DFT results

RhFe$_{2}$Cr (I4/mmm) by PBEsol (remark: doubtful) -> c$_{12}$ 77.93 GPa, c$_{13}$ 84.05 GPa, c$_{33}$ 256.5 GPa, c$_{44}$ 149.7 GPa, max. atomic spin moment m$_{s}$ 2.120 μB, polycrystalline Poisson's ratio ν (Hill average) 0.157
GaAlRu (Fdd2) by r²SCAN (remark: doubtful: the gap is so narrow that the bands may be inverted) -> directional harmonic mean hole mass ⟨1/m$_{h}$*⟩⁻¹ 0.215 m0
Ba4BiI5 (Immm) by PBEsol -> directional harmonic mean hole mass ⟨1/m$_{h}$*⟩⁻¹ 0.504 m0, polycrystalline shear modulus in the Voigt-Reuss-Hill approximation 9.04 GPa, Hill-averaged Young's modulus 23.18 GPa, polycrystalline Poisson's ratio ν (Hill average) 0.283, isotropic aggregate V$_{P}$ 2.465 km s⁻¹
In5P2As2Sb (Cm), neutral In vacancy (next to 2 As and 2 P), 30-atom cell, from the pure elements by OFR2 (remark: doubtful: it includes the strain energy of another functional's geometry) -> defect formation enthalpy ΔH$_{f}$ 3.83 eV